With r2SCAN+U, we obtain for CmVO4 (I4_1/a, No. 88) (remark: without scattering by spins) a lattice thermal conductivity along a at 300 K by the Boltzmann equation in r2SCAN+U of 6.32 W/(m K), a lattice thermal conductivity along b at 300 K by the Boltzmann equation in r2SCAN+U of 6.32 W/(m K), a lattice thermal conductivity along c at 300 K by the Boltzmann equation in r2SCAN+U of 5.04 W/(m K), a lattice thermal conductivity in its best direction at 300 K by the Boltzmann equation in r2SCAN+U of 6.32 W/(m K) and a mean lattice thermal conductivity with one isotope of each element at 300 K by the Boltzmann equation in r2SCAN+U of 5.90 W/(m K).

Calculations on Pt2TiO6 (Pbcn) with r2SCAN+U yield a lattice thermal conductivity along a at 300 K by the Boltzmann equation in r2SCAN+U of 15.84 W/(m K), a lattice thermal conductivity along b at 300 K by the Boltzmann equation in r2SCAN+U of 25.47 W/(m K), a lattice thermal conductivity along c at 300 K by the Boltzmann equation in r2SCAN+U of 31.22 W/(m K), a lattice thermal conductivity in its best direction at 300 K by the Boltzmann equation in r2SCAN+U of 31.22 W/(m K), a free path beyond which half of the heat is carried at 300 K by the Boltzmann equation in r2SCAN+U of 127.1 nm and a mean lattice thermal conductivity with one isotope of each element at 300 K by the Boltzmann equation in r2SCAN+U of 24.43 W/(m K).